First-principles data

| Compound | Symmetry | Theory | Remark | Enthalpy of formation [eV per atom] |
|---|---|---|---|---|
| SnPb$_{3}$S$_{2}$Se$_{2}$ | Cmmm, orthorhombic | r2SCAN+SOC | - | -0.52 |
| Sn$_{2}$ZnNiO$_{6}$ | R3, rhombohedral | LDA | doubtful: it includes the strain energy of another functional's geometry | -1.53 |
| La$_{3}$SeS$_{2}$ | P$\bar{3}$m1, trigonal | r²SCAN | - | -2.39 |
| Sc$_{3}$BrCl$_{2}$I$_{6}$ | Cm, monoclinic | PET-OMat-S+D3(BJ) (machine-learned potential) | - | -1.58 |